Simulation summary

InGaAsSb (#25) (under uniaxial strain of -4.5% in the [100] direction) was studied in DFT (PBEsol), where its lowest q = 0 optical phonon frequency ν_opt (minus sign if imaginary) equals 27.76 cm⁻¹. Within PET-OMAD-S+D3(BJ) (machine-learned potential), Al4NPAs2 (I-4) is found to have a lowest q = 0 optical phonon frequency ν_opt (minus sign if imaginary) of 98.13 cm⁻¹, a directionally averaged lattice thermal conductivity κL at 300 K of 25.41 W m-1 K-1, a lattice contribution to the thermal conductivity normal to the c axis at 300 K of 26.67 W m-1 K-1, a c-axis lattice thermal conductivity at 300 K of 22.89 W m-1 K-1 and a mean κ_lat of the monoisotopic crystal at T = 300 K of 25.41 W m-1 K-1.